{"compound": "pristine Ru(0001)", "system": "O atom (bonded to H and C, and to Ru of the surface) of intact adsorbed MeOH, coverage 0.99 per nm²", "method": "r²SCAN ΔSCF on r²SCAN+rVV10 geometries", "core-level O 1s binding energy (from the Fermi level, calibrated to one measured line) [eV]": 533.10}
{"compound": "the reaction SiHCH3* → SiCH3* + H* on Ni/Si-terminated NiSi(111)", "method": "optB88-vdW//rev-vdW-DF2", "remark": "the same calculation in rev-vdW-DF2 missed its lab check; the surface itself rearranges; the saddle is mainly another motion than the bond's breaking", "activation barrier from the adsorbed reactant [eV]": 0.47}